Computed values

## amorphous InGaZnO4 (cooled at 3 K/ps), Ga atom (bonded to 4 O; 3.56 Å from the defect) at an O vacancy holding two H (charge +2; as one H on metal and a hydroxyl; the missing O was bonded to 2 In and 1 Zn; nearest metals In at 2.1 Å, Zn at 2.1 Å, In at 2.2 Å, Ga at 2.9 Å and Zn at 3.4 Å)
r2SCAN results
remark: not checked against measurements; a learned potential made the glass; without the cell's charged background, about 0.2 eV higher per unit of positive charge; with the core hole its sign may differ
initial-state chemical shift of the Ga 1s binding energy from its mean in the defect-free film: -0.04 eV
ΔE$_{B}$(Ga 1s, initial state) with respect to the same site in the defect-free cell: 0.11 eV